Simulation summary

## monoclinic CuSrLi (C2/m, No. 12)
r2SCAN meta-GGA results
total magnetic moment per atom: 0.0 μB per atom

## triclinic Ac₅Ca₁₀P₄NI₂₀ (P1, No. 1)
r2SCAN meta-GGA results
total magnetic moment per atom: 0.0 μB per atom

## monoclinic ZnCu₂GeO₄ (P2/c, No. 13)
HSE06 hybrid DFT results
total magnetic moment per atom: 0.0 μB per atom

## Pd37Se6 (Amm2)
r2SCAN+rVV10 results
remark: the magnetic order is undecided
total magnetic moment per atom: 0.2 μB per atom

## Li2TeO4 (C2/c)
r2SCAN+rVV10 results
total magnetic moment per atom: 0.0 μB per atom

## orthorhombic Ti₃₃Ge₂Si₁₃ (F222, No. 22)
r2SCAN meta-GGA results
total magnetic moment per atom: 0.0 μB per atom

## Bi3Ge3O11 (Pn-3)
r2SCAN meta-GGA results
remark: the magnetic order is undecided
total magnetic moment per atom: 0.0 μB per atom

## monoclinic TaScYb₂O₆ (P2₁/c, No. 14)
r2SCANh results
total magnetic moment per atom: 0.0 μB per atom

## tetragonal PtNi (P4/mmm, No. 123)
r2SCAN meta-GGA results
remark: the magnetic order is undecided
total magnetic moment per atom: 0.6 μB per atom
measured: PtNi (disordered, Fm-3m): saturation moment per atom = 0.25 μB (disordered, vibrating sample magnetometer)

## Sr2SnSiN4 (I-4)
r2SCAN meta-GGA results
total magnetic moment per atom: 0.0 μB per atom

## orthorhombic IrCa₃N (Cmcm, No. 63)
r2SCAN meta-GGA results
total magnetic moment per atom: 0.0 μB per atom

## hexagonal SnNi (P6₃/mmc, No. 194)
r2SCAN meta-GGA results
total magnetic moment per atom: 0.0 μB per atom

## FeAl8(AsO4)9 (C2)
r2SCAN+U results
remark: the magnetic order is undecided
total magnetic moment per atom: 0.1 μB per atom

## monoclinic CuNi₇Ge₂Si₂ (Pm, No. 6)
r2SCAN meta-GGA results
total magnetic moment per atom: 0.0 μB per atom

## Ti5Re3OsPd (Pm)
r2SCAN meta-GGA results
total magnetic moment per atom: 0.0 μB per atom

## triclinic BiSn₁₂Cd₆Mg₆P₂₃ (P1, No. 1)
HSEsol results
total magnetic moment per atom: 0.0 μB per atom

## RhZn2Ga (Cmme)
r2SCAN+rVV10 results
total magnetic moment per atom: 0.0 μB per atom

## cubic Mo₂Sc (Fd3̄m, No. 227)
r2SCAN meta-GGA results
total magnetic moment per atom: 0.0 μB per atom

## orthorhombic Cu₄BaNa₂O₈ (Immm, No. 71)
r2SCAN meta-GGA results
total magnetic moment per atom: 0.0 μB per atom

## Ba24RhN7F24 (Cm)
r2SCANh results
total magnetic moment per atom: 0.0 μB per atom

## Hf9C4N6 (P-1)
r2SCAN meta-GGA results
total magnetic moment per atom: 0.0 μB per atom

## tetragonal SnPt₅Y₁₀ (P4/nbm, No. 125)
r2SCAN meta-GGA results
remark: the magnetic order is undecided
total magnetic moment per atom: 0.1 μB per atom

## tetragonal CoLuC (P4₂/mmc, No. 131)
r2SCAN meta-GGA results
total magnetic moment per atom: 0.0 μB per atom

## tetragonal CuTiGe (P4/nmm, No. 129)
r2SCAN meta-GGA results
total magnetic moment per atom: 0.0 μB per atom